DFT results

An ordered monolayer of the thiol C11H25NS (R-SH → RS* + ½ H2, R = 11-aminoundecyl) on bare NiAl(110) (4.33 molecules per nm², 1 per cell) was studied in rev-vdW-DF2 (remark: not checked against measurements), where its reaction energy per molecule (from the uncoated surface and the gas, negative if favourable) equals -2.10 eV, its reaction energy per area (from the uncoated surface and the gas, negative if favourable) equals -9.1 eV/nm² and its work function of the uncoated surface equals 4.95 eV.

Within BEEF-vdW on rev-vdW-DF2 geometries, an ordered monolayer of the alcohol C18H38O (R-OH → RO* + ½ H2, R = octadecyl) on clean Rh(111) single-crystal surface (grafting density 4.6 molecules/nm², 2 per simulation cell) (remark: not checked against measurements) is found to have a reaction energy per molecule (from the uncoated surface and the gas, negative if favourable) of -1.12 eV and a work function of the uncoated surface of 5.36 eV.

Within r2SCAN+rVV10 on rev-vdW-DF2 geometries, an ordered monolayer of the carboxylic acid C12H25NO2 (R-COOH → RCOO* + H*, R = 11-aminoundecyl, H* on a surface anion) on clean rutile TiO2 (110) surface (grafting density 5.23 molecules/nm², 2 per simulation cell) (remark: not checked against measurements; sensitive to the slab's thickness; not every molecule is bonded to the surface; protons moved, so the layer isn't quite the equation's product) is found to have a reaction energy per molecule (from the uncoated surface and the gas, negative if favourable) of -2.45 eV.